Calculated properties

Q: What does DFT-r2SCAN give for Hf3N (P6_322, hexagonal)?
A: The unit cell dimension a is 5.550 Å, the lattice parameter c is 5.174 Å, the volumetric mass density is 13.22 g/cm³, the mean distance to the closest neighbouring atom is 2.228 Å and the mean bond length at the N site for 6-fold coordination is 2.228 Å.

Task: estimate the DFT-HSE06 result for a neutral S vacancy in PdNi2S4 (I41/amd) (28-atom cell).
Answer: electronic DOS in a window of about ±0.4 eV centered on the Fermi energy 0.281 states/eV per atom

Task: estimate the DFT-r2SCAN result for B2 PdIn.
Answer: electronic DOS in a window of about ±0.4 eV centered on the Fermi energy 0.317 states/eV per atom

Q: What does r2SCAN+SOC give for SrIr2SnSb (P4/nmm, tetragonal)?
A: The electronic DOS in a window of about ±0.2 eV centered on the Fermi energy is 0.540 states/eV per atom.

Task: estimate the vdW-DF2 result for Fe on the Ir site in Ca4Ir (Pm-3m, cubic) (1 in 8) (remark: doubtful).
Answer: cell spin magnetic moment 2.67 μB

Task: estimate the DFT-HSE06 result for Mn substituting for Ni (site 1 of 2) in RhNi3Al4 (P4/mmm) (1 in 12).
Answer: energy of substitution 2.38 eV

Q: What does DFT-r2SCAN give for the CoNi2Cu2Al5 (1 1 0) surface (P4mm, tetragonal) (8.2 Å film)?
A: The mean distance to the closest neighbouring atom is 2.459 Å, the film thickness (nucleus to nucleus) is 6.416 Å and the shortest interatomic distance is 2.369 Å.

Q: What does optB88-vdW give for In substituting for Nb in NbAu2 (P6/mmm) (1 in 9)?
A: The electronic DOS in a window of about ±0.4 eV centered on the Fermi energy is 0.464 states/eV per atom.

Q: What does PET-OMAD-S (machine-learned potential) give for a neutral missing Te atom (site 1 of 2) in Rh2Te (P31m, trigonal) (27-atom cell, Rh-rich)?
A: The formation energy E_f is 2.23 eV.

Q: What does DFT-HSE06 give for Ga on the Al site in HfTiPd4Al2 (P-6m2, hexagonal) (1 in 8)?
A: The energy of substitution is 0.31 eV.

Task: estimate the DFT-r2SCAN result for Nb substituting for Mo (site 6 of 7) in Ti3Mo13 (Amm2) (1 in 26).
Answer: electronic DOS in a window of about ±0.4 eV centered on the Fermi energy 0.627 states/eV per atom

Q: What does BEEF-vdW give for ZrTi2Al5 (I4/mmm, tetragonal)?
A: The electronic DOS in a window of about ±0.4 eV centered on the Fermi energy is 0.532 states/eV per atom.